Calculated properties

When the band of the Si-O stretch of OH bonded to Si (mixed with the bend of OH bonded to Si; motion of the slab's own bonds; 6 modes per cell) at the reacting site before the step O-H* + SiMe3(NMe2) → O-SiMe3* + HNMe2 on OH-terminated α-cristobalite SiO2(101) with 4.9 single Si-OH groups per nm² (in-plane cell area of 1.6 nm²) is calculated with GGA-PBEsol, the mean length of the stretching bonds is 1.641 Å.